Within DFT-LDA, Hf<sub>2</sub>VIrO<sub>8</sub> (Cmm2, no. 35) (remark: doubtful: it includes the strain energy of another functional's geometry) is found to have a formation energy per atom of -3.00 eV atom⁻¹.